Q: What does r2SCAN give for the lithium magnesium chloride Li2MgCl4 [Cmmm] (in the Li2MgBr4 lattice) (remark: doubtful)?
A: The hole effective mass (harmonic mean over directions) is 2.770 m_0.

Task: estimate the r2SCAN result for the lanthanum aluminum titanium oxide LaAlTiO5 [C2/c] ((001)-plane biaxial strain: +3%).
Answer: hole effective mass (harmonic mean over directions) 4.381 m_0, E_strain 16.87 meV atom⁻¹ and mean biaxial stress (tension positive) 7.148 GPa

Q: What does MS2 give for Sr3WO6 (tristrontium tungstate) [C2/m] ((010)-plane biaxial strain: +2%)?
A: The hole effective mass (harmonic mean over directions) is 2.458 m_0.

Task: estimate the PBEsol result for the lanthanum yttrium aluminum oxide LaYAl2O6 [Imm2] (uniaxial strain ε = +1.6% along [100]).
Answer: hole effective mass (harmonic mean over directions) 1.650 m_0, E_strain 2.549 meV atom⁻¹ and uniaxial stress (tension positive) 5.079 GPa

Q: What does PBEsol give for ordered ZnS0.25Se0.75 [Amm2] (uniaxial strain ε = -1.5% along [010])?
A: The hole effective mass (harmonic mean over directions) is 0.269 m_0, the E_strain is 1.364 meV atom⁻¹ and the uniaxial stress (tension positive) is -1.268 GPa.

Task: estimate the SOGGA11 result for NaICl2 [P63/mmc].
Answer: hole effective mass (harmonic mean over directions) 2.550 m_0, Hill-averaged shear modulus GH 4.49 GPa, VRH-averaged elastic modulus E 12.16 GPa, elastic stiffness coefficient c11 18.35 GPa and elastic stiffness coefficient c12 8.43 GPa

Q: What does PBEsol give for BaPbF6 (barium hexafluoroplumbate) [R-3] (remark: doubtful: two programs disagree under PBEsol)?
A: The hole effective mass (harmonic mean over directions) is 9.101 m_0 and the Poisson's ratio from the Hill-averaged bulk and shear moduli is 0.244.

Task: estimate the r2SCAN result for Cs2NaMnClF5 [I4mm].
Answer: hole effective mass (harmonic mean over directions) 6.261 m_0 and maximum atom-resolved spin moment 3.707 μ_B

Q: What does r2SCAN give for the rubidium chloride RbCl2 [I4/mmm] ((110)-plane biaxial strain: +1.5%)?
A: The hole effective mass (harmonic mean over directions) is 1.335 m_0, the E_strain is 1.160 meV atom⁻¹ and the mean biaxial stress (tension positive) is 0.337 GPa.

Task: estimate the PBEsol result for PX-phase lead titanate (under 15 GPa pressure).
Answer: hole effective mass (harmonic mean over directions) 0.858 m_0

Task: estimate the LDA result for C7H6N2 [P21] (under 2 GPa pressure).
Answer: hole effective mass (harmonic mean over directions) 5.001 m_0

Task: estimate the TASK result for InGaAl2BAs5 [Cm].
Answer: hole effective mass (harmonic mean over directions) 0.341 m_0

Q: What does PBEsol give for the barium strontium gold oxide BaSrAu2O8 [P1] (remark: doubtful)?
A: The hole effective mass (harmonic mean over directions) is 2.170 m_0.

Task: estimate the HSE06 result for α-silver gallium oxide [R-3m] (+2.25% biaxial (0001) strain at constant perpendicular cell length) (remark: doubtful).
Answer: hole effective mass (harmonic mean over directions) 1.045 m_0

Q: What does PBEsol give for CsNa2Bi intermetallic [Fm-3m] (in the CsNa2Sb lattice) (remark: doubtful: the gap is so narrow that the bands may be inverted)?
A: The hole effective mass (harmonic mean over directions) is 0.077 m_0.

Task: estimate the HSE06+D3 result for C6Cl6 [P21/c] (-0.5% biaxial strain in the (100) plane) (remark: doubtful).
Answer: hole effective mass (harmonic mean over directions) 3.451 m_0

Task: estimate the PBEsol result for BaSiP2O8 [C2/m] (-2.4% biaxial (001) strain at constant perpendicular cell length) (remark: doubtful).
Answer: hole effective mass (harmonic mean over directions) 1.703 m_0

Task: estimate the HSE06 result for Cs3TeO4F [I4/mcm] (remark: doubtful).
Answer: hole effective mass (harmonic mean over directions) 3.111 m_0

Task: estimate the BEEF-vdW result for Sc2TaN3O [Immm] (remark: doubtful: the gap is so narrow that the bands may be inverted).
Answer: hole effective mass (harmonic mean over directions) 0.639 m_0

Q: What does mTASK give for ZnTlN3O6 [R3] (in the CdTlN3O6 lattice) (remark: doubtful)?
A: The hole effective mass (harmonic mean over directions) is 1.679 m_0.

Q: What does PBEsol give for Bi2S3 (bismuth sulfide) [Pccn] ((001)-plane biaxial strain: +1.6%) (remark: doubtful)?
A: The hole effective mass (harmonic mean over directions) is 1.097 m_0.

Q: What does HSE06 give for Li2Si3O7 (lithium trisilicate) [Pbcm] (remark: doubtful)?
A: The hole effective mass (harmonic mean over directions) is 4.340 m_0.

Q: What does rVV10 give for C14H8Se2 [P21/c] (remark: doubtful)?
A: The hole effective mass (harmonic mean over directions) is 2.096 m_0.

Task: estimate the GLLB-SC result for PbZn3SSe3 [Pmm2] (remark: doubtful).
Answer: hole effective mass (harmonic mean over directions) 0.727 m_0